First-principles data

Task: estimate the ωB97M-V/SMD//B3LYP-D4 result for water-induced Si–O bond rupture facilitated by aqueous H3PO4 in the organosilicate low-k model compound Si(CH3)3-OH (3 additional explicit water molecules, 1 M etchant, associative mechanism) (remark: this method missed its lab check).
Answer: electronic energy change on forming the reactant complex from the isolated reactants -33.8 kJ mol⁻¹, electronic energy change from the isolated reactants to the first TS (silicon–oxygen bond formation and hydrogen transfer) 15.4 kJ mol⁻¹, relative electronic energy of the adduct intermediate (separated reactants set to zero) 11.6 kJ mol⁻¹, E_elec(TS2, Si–O breaking and H transfer) − E_elec(separated reactants) 15.8 kJ mol⁻¹ and E_elec(PC) rel. to isolated reactants -37.7 kJ mol⁻¹

Task: estimate the ωB97M-V/SMD//B3LYP-D4 result for the aqueous oxidation of the Si-Ge bond of SiH2-Ge on an edge of a ten-atom cage cut from silicon and capped with H, as on a (100) face, with Si elsewhere (a cluster model of SiGe) by peracetic acid (+3 explicit H2O, 1 M etchant, 1-step oxidation) (remark: this method missed its lab check).
Answer: electronic energy change on forming the reactant complex from the isolated reactants -33.3 kJ mol⁻¹ and E_elec(PC) rel. to isolated reactants -441.3 kJ mol⁻¹